According to r2SCAN+U+rVV10, Mn2Br3Cl [C2/m] has a formation energy of -1.35 eV/atom.
At the DFT (r2SCAN) level, a disordered solid solution of Bi₀.₀₆₇In₀.₉₃₃N [P6₃mc, #186] shows a formation energy of -0.02 eV/atom.
At the DFT (r2SCAN) level, Sc₃AlN₂ [P6₃/mmc, #194] shows a formation energy of -1.57 eV/atom.
According to r2SCAN+rVV10, Ba₄PdCu [P2/m, #10] has a formation energy of -0.16 eV/atom.
According to DFT (r2SCAN), karrooite (MgTi₂O₅) has a formation energy of -3.27 eV/atom. Experimentally, it has a formation enthalpy of -2509.3 kJ/mol (298 K, solution calorimetry).
According to r2SCAN+rVV10, vacancy-ordered double perovskite Cs₂PtBr₆ has a formation energy of -1.24 eV/atom.
According to r2SCAN+U, a disordered solid solution of LaCo₀.₅Ti₀.₅O₃ [Pnma, #62] has a formation energy of -3.23 eV/atom.
At the DFT (r2SCAN) level, a disordered solid solution of Ba₀.₁₁₄Sr₀.₈₈₆O₂ [I4/mmm, #139] (remark: The cell didn't keep the structure that is given, since the atoms of one kind of site moved 0.15 Å together, so its values are those of a distorted form) shows a formation energy of -2.09 eV/atom.